| crystal | space group | case | theory | e-ph coupling constant | electron MFP at 300 K [nm] | lab value |
|---|---|---|---|---|---|---|
| NbBaO3 | Cmmm, No. 65 | same cell size and shape as SrNbO3 | DFT (r2SCAN) | 0.195 | 19.84 | - |
| Cd3Pt | Pmmm, No. 47 | - | DFT (r2SCAN) | 0.375 | 14.13 | - |
| Cu3Si (tricopper silicide) | Cmmm, No. 65 | - | DFT-PBEsol | 0.336 | 13.19 | - |
| InAg3Sr2 | Cm, No. 8 | same cell size and shape as Ba2Ag3In | DFT (r2SCAN) | 0.480 | 4.245 | - |
| Mo2WNbSi8 | Pmmm, No. 47 | - | DFT (r2SCAN) | 0.236 | 10.65 | - |
| Nb3WTa2 | Amm2, No. 38 | - | DFT (r2SCAN) | 0.870 | 3.723 | - |
| AlRh7 | Fm-3m, No. 225 | - | DFT (r2SCAN) | 0.380 | 6.739 | - |
| CrB-type nickel monoboride | - | - | DFT-PBEsol | 0.223 | 11.80 | - |
| ordered Hf0.5Ti0.5Mo3 | Cmmm, No. 65 | - | DFT (r2SCAN) | 0.392 | 9.228 | - |
| ZnW | P2_1/m, No. 11 | - | DFT (r2SCAN) | 0.243 | 12.05 | - |
| Pt (platinum) | Fm-3m, No. 225 | - | DFT-PBEsol | 0.529 | 5.940 | electron–phonon coupling constant = 0.6 (empirical, from tunnelling, Tc and specific heat) |
| AgCu | Pm-3m | on the lattice of PdCu | DFT (r2SCAN) | 0.208 | 36.80 | - |
| TaAgCu2 | Fm-3m | - | DFT (r2SCAN) | 0.357 | 6.798 | - |
| VZr3N4 | Pmm2, No. 25 | same cell size and shape as Zr3TiN4 | DFT-PBEsol | 0.671 | 2.884 | - |
| bcc molybdenum | - | under uniaxial strain of +1% in the [110] direction, other dimensions fixed | DFT-PBEsol | 0.432 | 12.47 | Mo (bcc, Im-3m): electron–phonon coupling constant = 0.41 (by McMillan's formula, Coulomb pseudopotential taken as 0.13) |
| ordered Ta0.25Nb0.75 | Cmcm, No. 63 | same cell size and shape as TaW3 | DFT (r2SCAN) | 1.163 | 3.018 | - |